DFT results

MnFeSb [F-43m]; r²SCAN; volume 18.1 A^3/atom
NaTiSe₂ [R3̄m, No. 166]; r²SCAN+rVV10; volume 20.9 A^3/atom